DFT results

Task: estimate the r2SCAN result for Li5La5Si4N12 (space group P-4b2, No. 117).
Answer: ΔE(VB1–VB2) 0.00 eV

Task: estimate the r²SCAN+rVV10 result for Hg11Ga4As4Br16 (space group C2/m, No. 12).
Answer: ΔE(VB1–VB2) 0.43 eV

Q: What does r²SCAN+rVV10 give for C16H17N3O2 (space group P-1)?
A: The ΔE(VB1–VB2) is 0.03 eV.

Q: What does r²SCAN+rVV10 give for C12H20N10O6Zn (space group P-1, No. 2)?
A: The ΔE(VB1–VB2) is 0.06 eV.

Task: estimate the r²SCAN+rVV10 result for C6H2N3O7Tl (space group P21/c).
Answer: ΔE(VB1–VB2) 0.00 eV

Task: estimate the r2SCAN result for Bi4O5Br2 (space group P2_1, No. 4).
Answer: ΔE(VB1–VB2) 0.00 eV

Task: estimate the r2SCAN result for SnTa(PO4)3 (space group R3c, No. 161).
Answer: ΔE(VB1–VB2) 0.03 eV

Task: estimate the r²SCAN+rVV10 result for defect chalcopyrite CdGa2Te4 (space group I-4).
Answer: ΔE(VB1–VB2) 0.00 eV

Q: What does r2SCAN give for Zn3Al2SeS5 (space group R3, No. 146)?
A: The ΔE(VB1–VB2) is 0.19 eV.

Task: estimate the r²SCAN+rVV10 result for Ba5In4Te4S7 (space group Imm2, No. 44).
Answer: ΔE(VB1–VB2) 0.29 eV

Q: What does r2SCAN give for MgTeO4 (space group P21/c)?
A: The ΔE(VB1–VB2) is 0.23 eV.

Q: What does r²SCAN+rVV10 give for ZrS4Cl6 (space group P-1, No. 2)?
A: The ΔE(VB1–VB2) is 0.07 eV.

Q: What does r2SCAN give for CsYW2O8 (space group P-3m1, No. 164)?
A: The ΔE(VB1–VB2) is 0.00 eV.

Q: What does r²SCAN+rVV10 give for C11H15N3O3 (space group P2_1, No. 4)?
A: The ΔE(VB1–VB2) is 0.00 eV.

Task: estimate the r²SCAN+rVV10 result for RbNa2Ag3As2 (space group R-3m, No. 166).
Answer: ΔE(VB1–VB2) 0.00 eV

Q: What does r²SCAN+rVV10 give for C2O2Cl2 (space group Pbca, No. 61)?
A: The ΔE(VB1–VB2) is 0.00 eV.